Computed values

compound & space group & case & method & remark & core-level As 3d binding-energy shift (relative to the perfect crystal) [eV] \\
\hline
cubic boron monoarsenide & - & carbon–arsenic complex (CAs–AsB), charge -1, atom: As with 1 C at 2.16 Å and 3 As at 2.45 to 2.47 Å, part of the defect & PBEsol ΔSCF on r2SCAN geometries & such values missed their lab check; one k-point can split like atoms by about 0.3 eV; less sure, as charge may have moved towards the hole & -0.67 \\
zinc-blende GaAs & F-43m & Zn on Ga's site next to interstitial H, charge 0, atom: As with 1 Zn at 2.38 Å and 3 Ga at 2.44 Å, 2.4 Å from the defect & HSE06 ΔSCF on r2SCAN geometries & such values missed their lab check; one k-point can split like atoms by about 0.3 eV & -0.21 \\